DFT results

Li5Cr3O8 (space group F222) by r2SCAN+U → maximum on-site magnetic moment 2.11 μB, saturation magnetic polarisation Js 0.61 T, spin polarization ratio at the Fermi energy (absolute value) 100 %
orthorhombic CsBi₂CuS₄ (space group Cmc2₁) by PBE → ΔHf -0.6 eV per atom
orthorhombic TmScTeS₂ (space group Imm2) by r2SCAN → mean atomic volume 27 Å3/atom
orthorhombic CsTmCdTe₃ (space group Cmcm) by HSE06 (remark: 4f levels left out) → computed electronic band gap 2.3 eV; vs expt.: band gap 2.01 eV (orthorhombic)
trigonal RbKPtC₂ (space group P-3m1) by r2SCAN → mass per unit volume 4.55 g/cm³, energy above the convex hull of competing phases 6 meV per atom, cohesive energy Ec 4.67 eV per atom
orthorhombic Sr₅Cu₂F₁₂ (space group C222) by r2SCAN+rVV10 → mean atomic volume 15 Å3/atom
orthorhombic Li₃FeO₄ (space group Pmn2₁) by PBE → mean atomic volume 11 Å3/atom
orthorhombic SbAsS₃ (space group Pnn2) by r2SCAN+rVV10 → mass per unit volume 3.90 g/cm³, energy above the convex hull of competing phases 22 meV per atom, cohesive energy Ec 3.24 eV per atom; vs expt.: SbAsS3 (getchellite, P21/c): density 3.98 g/cm³ (synthetic, X-ray density)
tetragonal Mn₂NBr (space group P4/mmm) by r2SCAN+rVV10 → mean atomic volume 17 Å3/atom
monoclinic LiZnFeV₂O₈ (space group Cm) by r2SCAN+U → mean atomic volume 11 Å3/atom
rhombohedral Ti₂B₂N (space group R-3m) by PBE → mean atomic volume 9 Å3/atom
vacancy-ordered double perovskite Rb₂MnCl₆ by PBE → maximum on-site magnetic moment 2.76 μB, saturation magnetic polarisation Js 0.00 T, min(E_non-FM) − EFM -3 meV per magnetic atom